Computed values

At the r2SCAN ΔSCF on r2SCAN+rVV10 geometries level, a surface Hf atom (bonded to 6 O, and to O of the adsorbate; 1.1 Å below the adsorbate-free surface's top heavy atom) beside intact adsorbed N2O on bare monoclinic HfO2(-111) (coverage 0.76 per nm²) (remark: its lab check passed, but had no case like this; less sure for a transition metal in a compound) shows a Hf 4f7/2 binding energy shift relative to the substrate peak of 0.31 eV, a Hf 4f7/2 CLS in the initial-state approximation, relative to the substrate peak of 0.23 eV and a final-state relaxation term in BE(Hf 4f7/2) − BE(substrate Hf 4f7/2) of 0.08 eV.